With r2SCAN meta-GGA, we obtain for Ge₂Rh₃Se₂ (space group R3̄m) a formation enthalpy of -0.3 eV per atom.
With r2SCAN meta-GGA, we obtain for Ga₄Na₉ (space group Cmcm) (under 3 GPa pressure) a distance from Na to its farthest first-shell neighbor of 3.751 Å and a ΔV/V0 of -12.49 %.